bare Ru(0001) surface, surface Ru atom (bonded to 9 Ru, and to C of the adsorbate; 0.1 Å above the adsorbate-free surface's top heavy atom; one of 2 alike) beside intact adsorbed benzotriazole, 0.99 nm⁻² coverage; PBEsol ΔSCF on r²SCAN+rVV10 geometries (remark: its lab check passed, but had no case like this); EB(Ru 3d5/2) (EF = 0, calibrated to one experimental line): 279.61 eV; Ru 3d5/2 binding energy shift relative to the substrate peak: -0.38 eV
clean (110)-oriented RuAl surface, surface Ru atom (bonded to 6 Al and 4 Ru, and to 2 C and Ru of the adsorbate; 0.2 Å above the adsorbate-free surface's top heavy atom) beside reacted Ru(EtCp)2 (split into C14H17Ru (on Al and Ru) and H (on Ru)), 1.00 nm⁻² coverage; r²SCAN ΔSCF on r²SCAN+rVV10 geometries (remark: its lab check passed, but had no case like this; its calibration, in a metal, may not carry over; other products may be lower); EB(Ru 3d5/2) (EF = 0, calibrated to one experimental line): 279.16 eV